rhombohedral RbLi₂BiCl₆ (space group R3̄) by DFT (r2SCAN) → volume per atom 30 Å³ per atom
rhombohedral Ta₂NbAg₆ (space group R3̄m) by r2SCAN+D3(BJ)+SOC → volume per atom 17 Å³ per atom
AuB (space group Fmmm) by MACE-MPA-0 (machine-learned potential) (remark: doubtful: it relaxed to a cell whose proportions differ from the given one's by over 8%) → volume per atom 15 Å³ per atom
tetragonal Ru₂PtCuAl₂ (space group P4/mmm) by DFT (r2SCAN) → volume per atom 13 Å³ per atom